{"compound": "Pd₃MgCa₂As₄", "space_group": "P-4m2, #115", "method": "r2SCAN", "unit-cell parameter a [Å]": 4.250, "c-axis lattice parameter [Å]": 10.87}